Simulation summary

| crystal | symmetry | functional | shortest nearest-neighbor distance [Å] |
|---|---|---|---|
| ordered TaMoAs$_{0.5}$P$_{1.5}$ | Cm | PBEsol | 2.454 |
| Na$_{2}$BiSbO$_{4}$ | C2 | PBE | 1.995 |
| Co3Al8 | C2/m | LDA | 2.475 |
| MnFe$_{2}$CoNi$_{2}$ | P2/m | PBE | 2.447 |
| Ta6C5Si | C2/m | PBE | 2.179 |
| CdIn2 | C2/m | PBEsol | 3.137 |
| ordered PtGe$_{0.5}$Si$_{0.5}$ | P2$_{1}$/m | PBE | 2.424 |
| TiPtSi2 | P21/m | PBEsol | 2.418 |